Simulation summary

Calculations on polar orthorhombic (Pca21) HfO<sub>2</sub> with Y on 6.25% of the cation sites and H on 3.12% of the anion sites (zero pressure, one Hf<sub>30</sub>Y<sub>2</sub>O<sub>62</sub>H<sub>2</sub> SQS) with r2SCAN+rVV10 yield a Bader charge of Y (average) of 2.23 e, a Bader charge of Hf (average) of 2.72 e, a Bader charge of O (average) of -1.37 e and a Bader charge of H (average) of -0.66 e.
Calculations on t-phase Hf<sub>0.5</sub>Zr<sub>0.5</sub>O<sub>2</sub> (P42/nmc) doped with 3.12% Y (cation-site basis) and 1.56% F (anion-site basis) (zero pressure, one Zr<sub>16</sub>Hf<sub>15</sub>YO<sub>63</sub>F SQS) with r2SCAN+rVV10 yield a Bader charge of Y (average) of 2.27 e, a Bader charge of Hf (average) of 2.74 e, a Bader charge of Zr (average) of 2.70 e, a Bader charge of O (average) of -1.36 e and a Bader charge of F (average) of -0.82 e.
With r2SCAN+rVV10, we obtain for monoclinic (P21/c) HfO2 with Y on 9.38% of the cation sites and V on 9.38% of the cation sites (stress-free, one quasi-random Hf26Y3V3O64 cell) a Bader charge of Y (average) of 2.23 e, a Bader charge of Hf (average) of 2.72 e, a Bader charge of V (average) of 2.37 e and a Bader charge of O (average) of -1.32 e.
With r2SCAN+rVV10, we obtain for P42/nmc-phase Hf<sub>0.25</sub>Zr<sub>0.75</sub>O<sub>2</sub> whose cation sites are 6.25% Y and whose O sites are 1.56% vacant, the vacancies compensating the dopant (zero pressure, one Zr<sub>23</sub>Hf<sub>7</sub>Y<sub>2</sub>O<sub>63</sub> SQS) a Bader charge of Y (average) of 2.26 e, a Bader charge of Zr (average) of 2.70 e, a Bader charge of Hf (average) of 2.74 e and a Bader charge of O (average) of -1.36 e.